{"compound": "C13H7Cl2F4Hg2NO2", "space_group": "P21", "method": "r2SCAN+rVV10", "electric field gradient (EFG) Vzz at nitrogen nuclei [×10²¹ V/m²]": -2.48, "EFG asymmetry parameter η at the N site": 0.03, "N quadrupolar coupling constant CQ (absolute value) [MHz]": 1.22, "highest N NQR frequency [MHz]": 0.927}
{"compound": "Zr5Si2Te2", "space_group": "Cmce", "method": "DFT-r2SCAN", "electric field gradient (EFG) Vzz at silicon nuclei [×10²¹ V/m²]": 1.90, "EFG asymmetry parameter η at the Si site": 0.17, "electric field gradient (EFG) Vzz at tellurium nuclei [×10²¹ V/m²]": 8.57, "EFG asymmetry parameter η at the Te site": 0.79}
{"compound": "Tutton salt Tl2Cu(SeO4)2·6H2O", "method": "r2SCAN+U", "electric field gradient (EFG) Vzz at selenium nuclei [×10²¹ V/m²]": -1.80, "EFG asymmetry parameter η at the Se site": 0.66}
{"compound": "Ru2Y2Ge", "space_group": "C2/c", "method": "DFT-r2SCAN", "electric field gradient (EFG) Vzz at yttrium nuclei [×10²¹ V/m²]": 8.91, "EFG asymmetry parameter η at the Y site": 0.80, "electric field gradient (EFG) Vzz at ruthenium nuclei [×10²¹ V/m²]": -6.40, "EFG asymmetry parameter η at the Ru site": 0.55, "Ru quadrupolar coupling constant CQ (absolute value) [MHz]": 71.2, "highest Ru NQR frequency [MHz]": 20.3}
{"compound": "NiY2As", "space_group": "Amm2", "method": "DFT-r2SCAN", "electric field gradient (EFG) Vzz at nickel nuclei [×10²¹ V/m²]": 1.87, "EFG asymmetry parameter η at the Ni site": 0.80, "Ni quadrupolar coupling constant CQ (absolute value) [MHz]": 7.34, "highest Ni NQR frequency [MHz]": 4.04, "electric field gradient (EFG) Vzz at arsenic nuclei [×10²¹ V/m²]": -5.45, "EFG asymmetry parameter η at the As site": 0.02}
{"compound": "Pa2BaRb2O7", "space_group": "I4/mmm", "method": "DFT-r2SCAN", "electric field gradient (EFG) Vzz at rubidium nuclei [×10²¹ V/m²]": -1.41, "EFG asymmetry parameter η at the Rb site": 0.00, "Rb quadrupolar coupling constant CQ (absolute value) [MHz]": 4.56, "highest Rb NQR frequency [MHz]": 2.28, "electric field gradient (EFG) Vzz at barium nuclei [×10²¹ V/m²]": -0.95, "EFG asymmetry parameter η at the Ba site": 0.00}
{"compound": "Rh2NbCa", "space_group": "P4/mmm", "method": "DFT-r2SCAN", "electric field gradient (EFG) Vzz at calcium nuclei [×10²¹ V/m²]": -3.86, "EFG asymmetry parameter η at the Ca site": 0.00, "Ca quadrupolar coupling constant CQ (absolute value) [MHz]": 3.81, "highest Ca NQR frequency [MHz]": 0.817, "electric field gradient (EFG) Vzz at niobium nuclei [×10²¹ V/m²]": 1.67, "EFG asymmetry parameter η at the Nb site": 0.00}
{"compound": "MoNiP8", "space_group": "P-31c", "method": "DFT-r2SCAN", "electric field gradient (EFG) Vzz at molybdenum nuclei [×10²¹ V/m²]": 1.48, "EFG asymmetry parameter η at the Mo site": 0.00, "Mo quadrupolar coupling constant CQ (absolute value) [MHz]": 0.789, "highest Mo NQR frequency [MHz]": 0.237, "electric field gradient (EFG) Vzz at nickel nuclei [×10²¹ V/m²]": -0.20, "EFG asymmetry parameter η at the Ni site": 0.00}
{"compound": "Al3Ga2Sc2", "space_group": "C2/m", "method": "DFT-r2SCAN", "electric field gradient (EFG) Vzz at scandium nuclei [×10²¹ V/m²]": -2.09, "EFG asymmetry parameter η at the Sc site": 0.36, "Sc quadrupolar coupling constant CQ (absolute value) [MHz]": 11.1, "highest Sc NQR frequency [MHz]": 2.35, "electric field gradient (EFG) Vzz at gallium nuclei [×10²¹ V/m²]": 3.91, "EFG asymmetry parameter η at the Ga site": 0.13}
{"compound": "MnZn3S4", "space_group": "Pmn21", "method": "DFT-r2SCAN", "electric field gradient (EFG) Vzz at manganese nuclei [×10²¹ V/m²]": 5.42, "EFG asymmetry parameter η at the Mn site": 0.02, "Mn quadrupolar coupling constant CQ (absolute value) [MHz]": 43.3, "highest Mn NQR frequency [MHz]": 13.0}
{"compound": "ferroelectric cesium dihydrogen phosphate", "method": "DFT-r2SCAN", "electric field gradient (EFG) Vzz at cesium nuclei [×10²¹ V/m²]": -1.01, "EFG asymmetry parameter η at the Cs site": 0.80, "Cs quadrupolar coupling constant CQ (absolute value) [MHz]": 0.084, "highest Cs NQR frequency [MHz]": 0.017, "electric field gradient (EFG) Vzz at phosphorus nuclei [×10²¹ V/m²]": -3.77, "EFG asymmetry parameter η at the P site": 0.73}
{"compound": "In2ZnCu", "space_group": "Amm2", "method": "DFT-r2SCAN", "electric field gradient (EFG) Vzz at copper nuclei [×10²¹ V/m²]": 2.14, "EFG asymmetry parameter η at the Cu site": 0.19, "Cu quadrupolar coupling constant CQ (absolute value) [MHz]": 11.4, "highest Cu NQR frequency [MHz]": 5.72, "electric field gradient (EFG) Vzz at zinc nuclei [×10²¹ V/m²]": 4.57, "EFG asymmetry parameter η at the Zn site": 0.22}